First-principles data

* Si(001)-2x1:Cl, reaction SiH4(g) + Cl* → SiH3* + HCl(g) (exchange with a surface group; the two bonds swap partners) at a surface Si atom, slab model with a 2.36 nm² lateral cell: HSE06-D3(BJ)//r2SCAN+rVV10 (remark: not checked against measurements; includes a rearrangement after desorption; other bonds change too) desorption energy of the gas-phase product -0.11 eV
* NiAl(110), terrace coverage 1.1 Cl/nm², etch step *Ni + *Cl → NiCl(g) (the Ni is an adatom, and takes Cl from the terrace), periodic surface cell, 0.92 nm² in area: r2SCAN+rVV10 (remark: not checked against measurements; the open-shell product is less sure) desorption energy of the volatile product 3.57 eV